Task: estimate the r²SCAN-L result for a neutral selenium vacancy defect (v_Se) (site 4 of 6) in TiHfTaSe6 (P3m1) (36-atom cell).
Answer: DOS within ~0.4 eV of EF 0.307 states/eV per atom

Task: estimate the rVV10 result for Ag2TeI6 (R-3) (remark: doubtful).
Answer: electron effective mass 0.79 m₀